formula, case, method, remark, quadrupole coupling C_Q of ¹¹⁵In [MHz]
non-crystalline InGaZnO₄ formed by cooling at 3 kelvin per picosecond, "In atom (bonded to 5 O at 2.03 to 2.30 Å), no defects, quench #8", HSE06 on r2SCAN geometries, "such values missed their lab check, which had only other elements; a learned potential made the glass", -284